Calculated properties

amorphous In-Ga-Zn oxide (In:Ga:Zn = 3:2:1), O atom (bonded to 2 In, 1 Ga and 1 Zn; to 2 In and 1 Ga without the defect; 3.22 Å from the defect) at an O vacancy holding one H (charge +1; as H on metal; the missing O was bonded to 1 In, 1 Ga and 2 Zn; nearest metals Ga at 1.9 Å, Zn at 2.3 Å, In at 2.5 Å, Zn at 2.6 Å and Ga at 3.2 Å)
functional: HSE06 on r2SCAN geometries
remark: such values missed their lab check; a learned potential made the glass; includes a lasting rearrangement of the glass
NQCC C_Q for ¹⁷O: -1.90 MHz

amorphous In-Zn mixed oxide with a molar In-to-Zn ratio of 1:3, O atom (bonded to 1 In and 3 Zn at 1.98 to 2.33 Å), pristine, quenched model 5
functional: r2SCAN with semicore states
remark: such values missed their lab check; a learned potential made the glass
NQCC C_Q for ¹⁷O: 2.69 MHz

amorphous Ga-Zn mixed oxide with a molar Ga-to-Zn ratio of 1:5, O atom (bonded to 4 Zn; 3.46 Å from the defect) at an O vacancy (charge +2; the missing O was bonded to 4 Zn; nearest metals Zn at 2.1 Å, Zn at 2.6 Å, Zn at 2.7 Å, Zn at 2.8 Å and Zn at 3.4 Å)
functional: HSE06 on r2SCAN geometries
remark: such values missed their lab check; a learned potential made the glass
NQCC C_Q for ¹⁷O: -2.13 MHz

amorphous Ga-Zn mixed oxide with a molar Ga-to-Zn ratio of 1:1, O atom (bonded to 1 Ga and 3 Zn; 3.34 Å from the defect) at interstitial H (charge -1; as a hydroxyl; nearest metals Ga at 2.5 Å, Zn at 2.6 Å, Zn at 2.8 Å, Zn at 2.8 Å and Ga at 3.1 Å)
functional: r2SCAN
remark: such values missed their lab check; a learned potential made the glass; metals trap two of the electrons; includes a lasting rearrangement of the glass; the sign means little, as η is near 1
NQCC C_Q for ¹⁷O: 1.64 MHz
electric field gradient asymmetry parameter: 0.98

amorphous In-Ga mixed oxide with a molar In-to-Ga ratio of 1:1, O atom (bonded to 1 In and 2 Ga; 3.00 Å from the defect) at an O vacancy with one H 3.2 Å away (charge -1; as H on metal; the missing O was bonded to 1 In and 2 Ga; the metals nearest to the vacant site are In at 1.7 Å, Ga at 1.7 Å, Ga at 2.2 Å, Ga at 2.6 Å and Ga at 3.5 Å)
functional: r2SCAN
remark: such values missed their lab check; a learned potential made the glass; metals trap two of the electrons, and in HSE06 such forms are almost never as stable as charge +1; includes a lasting rearrangement of the glass
NQCC C_Q for ¹⁷O: 5.72 MHz
electric field gradient asymmetry parameter: 0.45

non-crystalline In–Ga–Zn oxide with [In]:[Ga]:[Zn] = 1:1:2, O atom (bonded to 1 In, 1 Ga and 1 Zn; 3.33 Å from the defect) at an O vacancy holding one H (charge -1; as H on metal; the missing O was bonded to 1 Ga and 2 Zn; nearest metals Zn at 1.6 Å, Ga at 1.7 Å, Zn at 2.1 Å, Zn at 3.2 Å and Ga at 3.3 Å)
functional: r2SCAN
remark: such values missed their lab check; a learned potential made the glass; it may ionize in a larger cell; metals trap two of the electrons, and in HSE06 such forms are almost never as stable as charge +1; the sign means little, as η is near 1
NQCC C_Q for ¹⁷O: -4.89 MHz
electric field gradient asymmetry parameter: 0.92

non-crystalline In–Ga–Zn oxide with [In]:[Ga]:[Zn] = 1:3:6, O atom (bonded to 1 Ga and 3 Zn; 3.66 Å from the defect) at interstitial H (charge -1; as a hydroxyl; nearest metals Zn at 2.3 Å, Zn at 2.4 Å, Ga at 2.6 Å, Zn at 2.6 Å and In at 3.0 Å)
functional: HSE06 on r2SCAN geometries
remark: such values missed their lab check; a learned potential made the glass; metals trap two of the electrons, and in HSE06 such forms are almost never as stable as charge +1; includes a lasting rearrangement of the glass
NQCC C_Q for ¹⁷O: -3.27 MHz

amorphous In-Ga mixed oxide with a molar In-to-Ga ratio of 3:1, O atom (bonded to 2 In and 1 Ga; 3.32 Å from the defect) at an O vacancy holding one H (charge +1; as H on metal; the missing O was bonded to 3 In and 1 Ga; nearest metals In at 2.1 Å, In at 2.1 Å, Ga at 2.4 Å, In at 2.6 Å and In at 3.6 Å)
functional: LAK on r2SCAN geometries
remark: such values missed their lab check; a learned potential made the glass
NQCC C_Q for ¹⁷O: 5.42 MHz

amorphous Ga-Zn mixed oxide with a molar Ga-to-Zn ratio of 2:1, O atom (bonded to 3 Ga at 1.87 to 2.15 Å), pristine, quenched model 5
functional: r2SCAN with semicore states
remark: such values missed their lab check; a learned potential made the glass
NQCC C_Q for ¹⁷O: 4.34 MHz

non-crystalline In–Ga–Zn oxide with [In]:[Ga]:[Zn] = 5:1:3, O atom (bonded to 2 In and 2 Zn; 3.73 Å from the defect) at an O vacancy (charge +2; the missing O was bonded to 2 In and 2 Zn; nearest metals In at 2.3 Å, In at 2.5 Å, Zn at 2.5 Å, Zn at 2.7 Å and Zn at 2.8 Å)
functional: LAK on r2SCAN geometries
remark: such values missed their lab check; a learned potential made the glass; includes a lasting rearrangement of the glass
NQCC C_Q for ¹⁷O: -1.60 MHz

non-crystalline In–Ga–Zn oxide with [In]:[Ga]:[Zn] = 1:4:1, O atom (bonded to 3 In and 1 Ga; 3.10 Å from the defect) at an O vacancy holding two H (charge 0; as two H on metals; the missing O was bonded to 1 In, 1 Ga and 2 Zn; nearest metals Zn at 1.9 Å, Zn at 2.0 Å, In at 2.2 Å, Ga at 2.3 Å and Ga at 3.6 Å)
functional: r2SCAN
remark: such values missed their lab check; a learned potential made the glass; includes a lasting rearrangement of the glass
NQCC C_Q for ¹⁷O: 1.96 MHz
electric field gradient asymmetry parameter: 0.31

non-crystalline In–Ga–Zn oxide with [In]:[Ga]:[Zn] = 2:3:1, O atom (bonded to 2 Ga and 2 Zn; to 1 In, 2 Ga and 1 Zn without the defect; 3.68 Å from the defect) at an O vacancy holding one H (charge -1; as H on metal; the missing O was bonded to 2 In, 1 Ga and 1 Zn; nearest metals In at 1.7 Å, Zn at 2.2 Å, Ga at 2.3 Å, In at 3.1 Å and Ga at 3.4 Å)
functional: LAK on r2SCAN geometries
remark: such values missed their lab check; a learned potential made the glass; it may ionize in a larger cell; metals trap two of the electrons, and in HSE06 such forms are almost never as stable as charge +1; the sign means little, as η is near 1
NQCC C_Q for ¹⁷O: -2.69 MHz

amorphous Ga-Zn mixed oxide with a molar Ga-to-Zn ratio of 1:2, O atom (neighbours Ga at 1.96 Å (which has 4 O), Zn at 2.02 Å (4 O), Ga at 2.07 Å (4 O), Zn at 2.10 Å (4 O); 2.48 Å from the defect) at an O vacancy (charge +2; the missing O was bonded to 1 Ga and 3 Zn; nearest metals Ga at 2.1 Å, Zn at 2.3 Å, Zn at 2.4 Å, Zn at 2.5 Å and Zn at 3.2 Å)
functional: r2SCAN
remark: such values missed their lab check; a learned potential made the glass
NQCC C_Q for ¹⁷O: -3.67 MHz
electric field gradient asymmetry parameter: 0.22

non-crystalline In–Ga–Zn oxide with [In]:[Ga]:[Zn] = 2:1:3, O atom (bonded to 4 In; 2.95 Å from the defect) at an O vacancy (charge 0; the missing O was bonded to 2 In and 2 Zn; nearest metals In at 1.3 Å, Zn at 2.1 Å, In at 2.4 Å, Zn at 3.1 Å and Zn at 3.1 Å)
functional: r2SCAN
remark: such values missed their lab check; a learned potential made the glass
NQCC C_Q for ¹⁷O: 3.14 MHz
electric field gradient asymmetry parameter: 0.76

amorphous In-Zn oxide (In:Zn = 1:1), O atom (bonded to 1 In and 3 Zn; 3.13 Å from the defect) at an O vacancy (charge 0; the missing O was bonded to 4 In; nearest metals In at 1.4 Å, In at 2.0 Å, In at 2.4 Å, In at 2.5 Å and Zn at 3.3 Å)
functional: HSE06 on r2SCAN geometries
remark: such values missed their lab check; a learned potential made the glass
NQCC C_Q for ¹⁷O: -1.53 MHz

non-crystalline In–Ga–Zn oxide with [In]:[Ga]:[Zn] = 3:1:1, O atom (bonded to 2 In and 2 Zn; 2.65 Å from the defect) at an O vacancy holding two H (charge +2; as one H on metal and a hydroxyl; the missing O was bonded to 3 In and 1 Zn; nearest metals In at 2.1 Å, In at 2.2 Å, Zn at 2.7 Å, In at 2.7 Å and Zn at 2.9 Å)
functional: LAK on r2SCAN geometries
remark: such values missed their lab check; a learned potential made the glass
NQCC C_Q for ¹⁷O: -2.16 MHz

amorphous In-Zn mixed oxide with a molar In-to-Zn ratio of 1:2, O atom (bonded to 3 In and 1 Zn; 2.93 Å from the defect) at interstitial H (charge +1; as a hydroxyl; nearest metals Zn at 2.3 Å, Zn at 2.4 Å, In at 2.5 Å, Zn at 2.5 Å and Zn at 2.6 Å)
functional: r2SCAN
remark: such values missed their lab check; a learned potential made the glass; the sign means little, as η is near 1
NQCC C_Q for ¹⁷O: 2.26 MHz
electric field gradient asymmetry parameter: 0.90

a-InGaZnO$_4$, O atom (bonded to 2 In, 1 Ga and 1 Zn; 2.68 Å from the defect) at an O vacancy holding two H (charge 0; as one H on metal and a hydroxyl; the missing O was bonded to 3 In; nearest metals In at 2.0 Å, In at 2.2 Å, In at 2.3 Å, Zn at 3.0 Å and In at 3.2 Å)
functional: LAK on r2SCAN geometries
remark: such values missed their lab check; a learned potential made the glass; includes a lasting rearrangement of the glass
NQCC C_Q for ¹⁷O: 1.59 MHz

amorphous In-Ga mixed oxide with a molar In-to-Ga ratio of 1:5, O atom (bonded to 3 Ga; to 4 Ga without the defect; 3.06 Å from the defect) at an O vacancy (charge 0; the missing O was bonded to 1 In and 2 Ga; nearest metals Ga at 1.6 Å, Ga at 2.1 Å, In at 2.2 Å, Ga at 3.0 Å and Ga at 3.3 Å)
functional: LAK on r2SCAN geometries
remark: such values missed their lab check; a learned potential made the glass
NQCC C_Q for ¹⁷O: 2.70 MHz

amorphous In-Ga mixed oxide with a molar In-to-Ga ratio of 1:2, O atom (of a hydroxyl; neighbours Ga at 1.91 Å (which has 4 O), Ga at 2.27 Å (6 O), In at 2.59 Å (6 O); H at 0.994 Å; 0.99 Å from the defect) at an O vacancy holding two H (charge +2; as one H on metal and a hydroxyl; the missing O was bonded to 2 In and 1 Ga; nearest metals Ga at 1.9 Å, In at 2.3 Å, In at 2.4 Å, In at 3.4 Å and Ga at 3.5 Å)
functional: HSE06 on r2SCAN geometries
remark: such values missed their lab check; a learned potential made the glass; includes a lasting rearrangement of the glass
NQCC C_Q for ¹⁷O: 5.53 MHz
electric field gradient asymmetry parameter: 0.50

non-crystalline In–Ga–Zn oxide with [In]:[Ga]:[Zn] = 2:1:1, O atom (bonded to 2 In, 1 Ga and 1 Zn at 1.95 to 2.30 Å) (the lower in coupling of 2 such), pristine, quenched model 8
functional: r2SCAN with semicore states
remark: such values missed their lab check; a learned potential made the glass; the sign means little, as η is near 1
NQCC C_Q for ¹⁷O: -1.96 MHz

non-crystalline In–Ga–Zn oxide with [In]:[Ga]:[Zn] = 1:3:2, O atom (neighbours Zn at 1.93 Å (which has 4 O), Zn at 1.96 Å (4 O), Ga at 2.00 Å (5 O), Ga at 2.08 Å (5 O); 2.51 Å from the defect) at interstitial H (charge -1; as H on metal; nearest metals Ga at 1.6 Å, Zn at 2.3 Å, Zn at 2.4 Å, Ga at 2.7 Å and Zn at 3.1 Å)
functional: LAK on r2SCAN geometries
remark: such values missed their lab check; a learned potential made the glass; usually not the lowest form at this charge
NQCC C_Q for ¹⁷O: 2.21 MHz
electric field gradient asymmetry parameter: 0.81

amorphous In-Zn oxide (In:Zn = 5:1), O atom (neighbours In at 2.17 Å (which has 6 O), In at 2.17 Å (6 O), In at 2.24 Å (6 O), In at 2.30 Å (5 O); 2.86 Å from the defect) at an O vacancy with one H 2.1 Å away (charge -1; as H on metal; the missing O was bonded to 3 In; the metals nearest to the vacant site are In at 1.7 Å, In at 1.8 Å, In at 2.2 Å, In at 3.6 Å and In at 3.9 Å)
functional: LAK on r2SCAN geometries
remark: such values missed their lab check; a learned potential made the glass; the structure isn't a minimum in HSE06; metals trap two of the electrons, and in HSE06 such forms are almost never as stable as charge +1
NQCC C_Q for ¹⁷O: -2.82 MHz
electric field gradient asymmetry parameter: 0.56

amorphous In-Ga mixed oxide with a molar In-to-Ga ratio of 2:1, O atom (bonded to 3 In and 1 Ga at 1.87 to 2.41 Å), pristine, quenched model 8
functional: LAK on r2SCAN geometries
remark: such values missed their lab check; a learned potential made the glass
NQCC C_Q for ¹⁷O: 1.74 MHz

amorphous In-Zn mixed oxide with a molar In-to-Zn ratio of 1:5, O atom (bonded to 1 In and 3 Zn; 2.79 Å from the defect) at interstitial H (charge -1; as H on metal; nearest metals Zn at 1.7 Å, Zn at 1.8 Å, Zn at 2.2 Å, Zn at 2.7 Å and Zn at 2.7 Å)
functional: r2SCAN
remark: such values missed their lab check; a learned potential made the glass; usually not the lowest form at this charge
NQCC C_Q for ¹⁷O: 1.31 MHz
electric field gradient asymmetry parameter: 0.64

amorphous Ga-Zn mixed oxide with a molar Ga-to-Zn ratio of 5:1, O atom (bonded to 2 Ga and 1 Zn; 3.61 Å from the defect) at an O vacancy (charge 0; the missing O was bonded to 3 Ga; nearest metals Ga at 1.5 Å, Ga at 1.7 Å, Ga at 2.4 Å, Ga at 3.1 Å and Ga at 3.4 Å)
functional: LAK on r2SCAN geometries
remark: such values missed their lab check; a learned potential made the glass
NQCC C_Q for ¹⁷O: 5.06 MHz

amorphous In-Zn mixed oxide with a molar In-to-Zn ratio of 2:1, O atom (bonded to 3 In and 1 Zn; 3.72 Å from the defect) at an O vacancy holding two H (charge +2; as one H on metal and a hydroxyl; the missing O was bonded to 4 In; nearest metals In at 1.9 Å, In at 2.4 Å, In at 2.5 Å, In at 2.9 Å and Zn at 3.5 Å)
functional: HSE06 on r2SCAN geometries
remark: such values missed their lab check; a learned potential made the glass
NQCC C_Q for ¹⁷O: 1.84 MHz

amorphous In-Ga-Zn oxide (In:Ga:Zn = 1:2:1), O atom (bonded to 2 In and 2 Zn at 1.90 to 2.22 Å), defect-free, quenched sample 5
functional: r2SCAN with semicore states
remark: such values missed their lab check; a learned potential made the glass; the sign means little, as η is near 1
NQCC C_Q for ¹⁷O: -1.28 MHz

non-crystalline In–Ga–Zn oxide with [In]:[Ga]:[Zn] = 10:1:1, O atom (of a hydroxyl; neighbours In at 2.01 Å (which has 5 O), In at 2.16 Å (6 O), In at 2.49 Å (5 O); H at 1.043 Å; 1.04 Å from the defect) at interstitial H (charge +1; as a hydroxyl; nearest metals In at 2.5 Å, In at 2.6 Å, In at 2.6 Å, In at 2.7 Å and In at 3.2 Å)
functional: r2SCAN
remark: such values missed their lab check; a learned potential made the glass; the sign means little, as η is near 1
NQCC C_Q for ¹⁷O: -3.38 MHz
electric field gradient asymmetry parameter: 0.91

a-Ga$_2$O$_3$, O atom (bonded to 3 Ga; 3.00 Å from the defect) at an O vacancy (charge 0; the missing O was bonded to 3 Ga; nearest metals Ga at 1.4 Å, Ga at 1.6 Å, Ga at 2.3 Å, Ga at 3.1 Å and Ga at 3.6 Å)
functional: HSE06 on r2SCAN geometries
remark: such values missed their lab check; a learned potential made the glass
NQCC C_Q for ¹⁷O: 5.10 MHz

non-crystalline In–Ga–Zn oxide with [In]:[Ga]:[Zn] = 4:1:1, O atom (neighbours Ga at 2.04 Å (which has 5 O), In at 2.19 Å (4 O), In at 2.20 Å (4 O), In at 2.21 Å (5 O); 2.54 Å from the defect) at an O vacancy with one H 2.5 Å away (charge -1; as H on metal; the missing O was bonded to 4 In; the metals nearest to the vacant site are In at 1.9 Å, In at 2.0 Å, In at 2.0 Å, In at 2.4 Å and In at 3.7 Å)
functional: HSE06 on r2SCAN geometries
remark: such values missed their lab check; a learned potential made the glass; the structure isn't a minimum in HSE06; it may ionize in a larger cell; metals trap two of the electrons, and in HSE06 such forms are almost never as stable as charge +1; includes a lasting rearrangement of the glass
NQCC C_Q for ¹⁷O: -2.72 MHz
electric field gradient asymmetry parameter: 0.40